Computed values

low-density amorphous InGaZnO4 (5.53 g/cm³), Zn atom (bonded to 4 O; 3.31 Å from the defect) at an O vacancy holding one H (charge +1; as H on metal; the missing O was bonded to 3 In and 1 Zn; nearest metals In at 1.8 Å, In at 2.5 Å, In at 2.8 Å, In at 2.9 Å and Zn at 3.0 Å) by HSE06 on r²SCAN geometries (remark: such values missed their lab check; a learned potential made the glass) → nuclear quadrupole coupling constant C_Q of ⁶⁷Zn -26.4 MHz